LiUI4Br2 (C2/m) was studied in r2SCAN+rVV10, where its m*_DOS (electrons) equals 5.7 mₑ, its Nc at 300 K equals 3.4e+20 per cm³, its E(next same-spin CB) − E(lowest CB) equals 0.04 eV, its hole mass equals 2.3 mₑ, its hole DOS effective mass equals 3.1 mₑ and its effective DOS Nv (T = 300 K) equals 1.4e+20 per cm³.

Within r²SCAN, CsY(CO3)2 (C2/c) is found to have a m*_DOS (electrons) of 1.2 mₑ, a Nc at 300 K of 3.5e+19 per cm³, a gap to the next-higher conduction band of 0.22 eV, a hole mass of 3.5 mₑ, a hole DOS effective mass of 5.2 mₑ and an effective DOS Nv (T = 300 K) of 3e+20 per cm³.